{"formula": "shorted Hf0.5Zr0.5O2 FeCAP (Pca21 phase, (001) orientation) with RuAl(110) on both sides", "case": "8 cation planes thick, ordered alloy, CsCl-type RuAl strained to fit the film, abrupt single-domain model, polarization counted from cubic fluorite, with 1/2 O removed and 1/2 N added for each outermost cation at its top interface, polarized away from the top interface", "xc": "TASK on r2SCAN+rVV10 geometries", "remark": "the same calculation in HSE06 missed its lab check", "electron barrier (interface that the polarization points away from) [eV]": 1.98, "electron barrier (interface that the polarization points toward) [eV]": 1.99, "hole barrier (interface that the polarization points away from) [eV]": 3.36, "hole barrier (interface that the polarization points toward) [eV]": 3.35}
{"formula": "a-InGaZnO (In:Ga:Zn = 4:1:1)", "case": "O atom (bonded to 3 In and 1 Zn; 3.05 Å from the defect) at an O vacancy (charge +2; the missing O was bonded to 2 In and 1 Ga; nearest metals Ga at 2.2 Å, In at 2.3 Å, In at 2.4 Å, Zn at 3.0 Å and In at 3.0 Å)", "xc": "r2SCAN meta-GGA", "remark": "such values missed their lab check; a learned potential made the glass; includes a lasting rearrangement of the glass", "quadrupole coupling C_Q of ¹⁷O [MHz]": 4.44, "field-gradient asymmetry η": 0.77}
{"formula": "AlN", "case": "germanium–sulfur defect pair (Ge(Al)–S(N)), charge +1, spin 1/2, about Cs symmetry, nucleus: Al with 4 N at 1.88 to 1.92 Å, 2.67 Å from the atom with the most spin, mean of 2 alike", "xc": "PBEsol on HSE06 geometries", "remark": "this charge is never the stable one", "quadrupole coupling eQVzz/h of ²⁷Al [MHz]": -2.68, "net spin on the atom (in its Voronoi cell) [electrons]": 0.043}
{"formula": "gaseous TiClBr", "case": "name: bromochlorotitanium", "xc": "CCSD(T)//ωB97X-D3(BJ)", "remark": "not checked against measurements; this method's vertical and adiabatic electronic energies are in an impossible order, so at least one is poor", "vertical electron affinity [eV]": 1.37}